DFT results

Compound, Symmetry, Method, Result
Ag2RhBr6, P-31m, HSE, largest sphere-integrated Ag moment magnitude 0.13 μ_B
Y3Ir2Si2, Cmcm, r²SCAN, "ε″ (interband, 0.5 eV) 37; ε″ (interband, 0.75 eV) 28; ε″ (interband, 1 eV) 23; ε″ (interband, 1.25 eV) 23; ε″ (interband, 1.5 eV) 21; ε″ (interband, 2 eV) 18"
BiSeBr, P63mc, r2SCAN+rVV10 shifted to the HSE06 gap, n∞ 2.91; clamped-ion dielectric permittivity ε(∞) 8.47; index of refraction n for 589 nm light 3.35; birefringence Δn at long wavelengths 0.213; birefringence at a wavelength of 589 nm 0.352; threshold energy for direct absorption of 1 per micrometer 1.95 eV
NbVC, P3m1, r²SCAN, principal component of the electric field gradient at the niobium site 0.04 ×10²¹ V/m²; principal component of the electric field gradient at the vanadium site -2.94 ×10²¹ V/m²; V quadrupolar asymmetry parameter ηQ 0.00; magnitude of e²qQ/h at the V site 3.70 MHz; maximum vanadium nuclear quadrupole resonance (NQR) frequency 0.793 MHz; principal component of the electric field gradient at the carbon site 0.10 ×10²¹ V/m²
EuBi2O4At, P4/mmm, r²SCAN, formation energy per atom -1.83 eV/atom
YZn3As3, Ama2, r2SCAN shifted to the HSE06 gap, refractive index along the a axis at 589 nm 4.92; refractive index n along [010] at λ = 589 nm 4.38; c-axis refractive index at 589 nm 4.36
Zr2Ir2Al, Immm, r²SCAN, cell volume per atom 18.1 Å³/atom
LaAc4N5, I4, r²SCAN, ⟨V_Bader⟩(La) 21.0 Å^3; ⟨V_Bader⟩(Ac) 23.8 Å^3; ⟨V_Bader⟩(N) 18.6 Å^3
CrTi3Te6, R-3, r²SCAN, cell volume per atom 26.2 Å³/atom
CaMoO3(SeO3), P-1, r²SCAN, me* 2.20 mₑ
ScIrAu2, P4/mmm, r²SCAN, dNN(Au–Au) 2.81 Å; distance between the nearest scandium and iridium atoms 2.81 Å
Ba3Zn4Sn4, Immm, r²SCAN, occupation n_5p per Sn atom 4.0; normalized first moment of the occupied Sn 5p projected density of states about EF -2.20 eV